ordered Mg1.5Zn0.5Au3(31-1) surface in P2_1/m by DFT-r2SCAN -> electron work function 4.38 eV
Zr4O in R-3 by DFT-r2SCAN -> G 60 GPa, modulus of elasticity in tension 157 GPa